DFT results

DFT (PBEsol) run on K2MoOCl5 in I4mm, no. 107, -2% strain applied along the [100] axis finished: harmonic mean of the directional hole effective masses = 1.897 mₑ, largest local spin magnetic moment μ_spin = 0.807 μ_B, E_strain = 0.746 meV atom⁻¹, uniaxial tensile stress (negative in compression) = -0.438 GPa
DFT (PBEsol) run on ScAl2N3 in Amm2, no. 38 finished: harmonic mean of the directional hole effective masses = 0.420 mₑ
r2SCAN+rVV10 run on Ge2H7NS in Cc, no. 9 finished: harmonic mean of the directional hole effective masses = 1.706 mₑ
LMBJ run on Mg7SnO8 in R-3m, no. 166 (remark: doubtful: the gap is so narrow that the bands may be inverted) finished: harmonic mean of the directional hole effective masses = 0.794 mₑ
DFT (LDA) run on Na2BiSbO4 in C2, no. 5 finished: harmonic mean of the directional hole effective masses = 0.789 mₑ
AK13 run on ilmenite-type ZnGeO3, [0001], [1-100] shear strain component = +0.75% (remark: doubtful) finished: harmonic mean of the directional hole effective masses = 2.329 mₑ
PBEsol+D3 run on ilmenite-type ZnSiO3 in R-3, no. 148 finished: harmonic mean of the directional hole effective masses = 2.023 mₑ
hybrid DFT (HSE06) run on GdY3Ga4O12 in Pm finished: harmonic mean of the directional hole effective masses = 1.148 mₑ, largest local spin magnetic moment μ_spin = 6.928 μ_B
MN12-L run on TlIF6 in R-3m, no. 166 finished: harmonic mean of the directional hole effective masses = 3.935 mₑ, median ħω of optical transitions = 8.180 eV
rev-vdW-DF2 run on Ca2Al2S2Se3 in P-3m1, no. 164 finished: harmonic mean of the directional hole effective masses = 0.632 mₑ
DFT (PBEsol) run on Hf3S4Se2, sheet finished: harmonic mean of the directional hole effective masses = 0.184 mₑ
DFT (LDA) run on BaLiBi in P63/mmc, no. 194, [0001], [1-100] shear strain component = +5.4% finished: harmonic mean of the directional hole effective masses = 0.125 mₑ
DFT (PBEsol) run on K2NaLiPbO4 in Cm, no. 8 (remark: doubtful) finished: harmonic mean of the directional hole effective masses = 3.478 mₑ
DFT (PBEsol) run on Hg2Be3Se3Te2 in Cm finished: harmonic mean of the directional hole effective masses = 0.358 mₑ
rVV10 run on C2H4N2S2 in P21/c, no. 14, 4 GPa (remark: doubtful) finished: harmonic mean of the directional hole effective masses = 2.153 mₑ
MS2 run on FrCrSe2 in R-3m, no. 166 finished: harmonic mean of the directional hole effective masses = 0.528 mₑ, largest local spin magnetic moment μ_spin = 3.041 μ_B
r2SCAN-L run on C2H2N2Se in Pnma (remark: doubtful) finished: harmonic mean of the directional hole effective masses = 3.322 mₑ
r2SCAN+D3(BJ) run on C14H12O8S4 in P-1, no. 2 finished: harmonic mean of the directional hole effective masses = 2.154 mₑ
mTASK run on ScGeBiTe4, 2D sheet, strained +1% along both in-plane axes finished: harmonic mean of the directional hole effective masses = 0.502 mₑ
HSE06+D3(BJ) run on BiAs7O12 in P1, no. 1 (remark: doubtful) finished: harmonic mean of the directional hole effective masses = 2.140 mₑ
optB88-vdW run on Pb4CdS2Se3 in R-3m, no. 166, in the Pb4MgS2Se3 lattice finished: harmonic mean of the directional hole effective masses = 0.214 mₑ
hybrid DFT (HSE06) run on SiO2 in Cc, no. 9, (001) in-plane biaxial strain of +0.75% (remark: doubtful) finished: harmonic mean of the directional hole effective masses = 2.465 mₑ
N12 run on CaSbTe3 in R-3 finished: harmonic mean of the directional hole effective masses = 0.328 mₑ
DFT (PBEsol) run on La2AlGaO6 in R-3, no. 148 (remark: doubtful) finished: harmonic mean of the directional hole effective masses = 1.615 mₑ